First-principles data

1. o-hafnium dioxide (Pca2_1), Ta_Hf–La_Hf pair, charge +1, spin 1/2, about C1 symmetry, nucleus: Hf with 7 O at 2.02 to 2.24 Å, 2.09 Å from the atom with the most spin: PBEsol on HSE06 geometries (remark: a lower, rearranged state exists; the electron may be partly the host's own; the isotropic part lacks core polarization) ¹⁷⁷Hf isotropic hyperfine parameter a_iso -17.1 MHz, axial part (A∥ − A_iso)/2 of the ¹⁷⁷Hf hyperfine tensor -0.73 MHz
2. HfZrO4 (Pc), Ga on Hf's site next to Y on Zr's site, polar orthorhombic phase, Hf and Zr in alternate (001) planes, charge -1, spin 1/2, about C1 symmetry, nucleus: Hf with 7 O at 2.03 to 2.29 Å, 2.29 Å from the atom with the most spin: DD-PBE0 on HSE06 geometries (remark: this charge is never the stable one; the isotropic part lacks core polarization) ¹⁷⁷Hf isotropic hyperfine parameter a_iso -14.8 MHz, axial part (A∥ − A_iso)/2 of the ¹⁷⁷Hf hyperfine tensor -0.51 MHz
3. HfSiO4 (I41/amd), Al on Si's site next to Al on Si's site, charge -1, spin 1/2, about Cs symmetry, nucleus: Hf with 8 O at 2.09 to 2.33 Å, 2.33 Å from the atom with the most spin: DD-PBE0 on HSE06 geometries (remark: this charge is never the stable one; the isotropic part lacks core polarization) ¹⁷⁷Hf isotropic hyperfine parameter a_iso -10.6 MHz, axial part (A∥ − A_iso)/2 of the ¹⁷⁷Hf hyperfine tensor -0.52 MHz